Computed values

Be4IrGa in F-43m by PET-OMAD-S (machine-learned potential) -> V/N 9.5 Å3/atom
rhombohedral KLi$_2$Sb in R3m by B3LYP -> V/N 31.2 Å3/atom
monoclinic Sn$_2$Ge$_4$Si$_3$C$_3$ in Cm by DFT (PBEsol) -> V/N 17.8 Å3/atom
hexagonal GdCuO$_2$ in P6$_3$/mmc, (0001) in-plane biaxial strain of -3% by MACE-MPA-0 (machine-learned potential) -> V/N 15.8 Å3/atom
tetragonal ZrCuAg in P4/nmm by DFT (r2SCAN) -> V/N 17.3 Å3/atom
rhombohedral ordered AlAs$_{0.5}$Sb$_{0.5}$ in R3m, under uniaxial strain of +2% in the [0001] direction by DFT (PBEsol) -> V/N 26.2 Å3/atom
VIr7 in Fm-3m by hybrid DFT (HSE06) -> V/N 13.8 Å3/atom
trigonal SrSbAs in P3m1 by r2SCAN+D3(BJ) -> V/N 29.4 Å3/atom